Calculated properties

1. the reaction Sc(Me-amd)Cp2* → ScCp2* + Me-amd* on Al/Sc-terminated Al3Sc(111) precovered with 6.9 CH3 per nm², 2.03 nm² cell, Me-amd: N,N'-dimethylacetamidinate: rev-vdW-DF2 (remark: the layer rearranges into a higher form than its reference, and a lower one may exist; DFT didn't follow the whole path) Sc-N distance in the transition state (breaking bond) 3.66 Å, magnitude of the transition state's imaginary frequency (rigid slab) 54 cm-1, net Bader charge on the adsorbate in the transition state -0.51 e, zero-point correction to the forward barrier -0.03 eV